Calculated properties

Ta2CN (Amm2) was studied in PBEsol, where its average DOS within approximately ±0.4 eV of the Fermi level equals 0.334 states/eV per atom. Within r2SCAN, Y2ZnTiO6 (R-3) is found to have a calculated density of 5.554 g cm⁻³, a mean nearest-neighbor separation of 2.013 angstrom, an a of 5.514 angstrom, a c lattice constant of 13.18 angstrom and an average nearest-neighbor distance at the 3-coordinate Y site of 2.208 angstrom. BaRaPb2F8 (P4/mmm) was studied in r2SCAN, where its atomic volume equals 19.0 Å3/atom. Within BEEF-vdW, MgAl2Te4 (R-3m) is found to have a bulk modulus K of 18 GPa.